Computed values

Crystal; Symmetry; System; Theory; Remark; V_rel (q = +1, EF = VBM) [Å^3]; Relaxation volume in charge state +1 with the Fermi level at the conduction band minimum [Å^3]; dΔE_f/dε for (001) in-plane biaxial strain (positive in tension), q = +1, εF = 0 at the VBM [meV/%]; Minimum ∂E_form/∂ε over orientations, uniaxial tension along [100] with lateral relaxation, charge state +1, Fermi level at Ev [meV/%]; Upper limit over orientations of the formation energy vs. tensile strain slope, uniaxial stress along [100], charge +1, Fermi energy at the valence band edge [meV/%]
4H-SiC; P63mc; V_C, in its lowest form at each charge; DD-r2SCAN; not checked against measurements; -1.0; -0.6; 23; -15; 58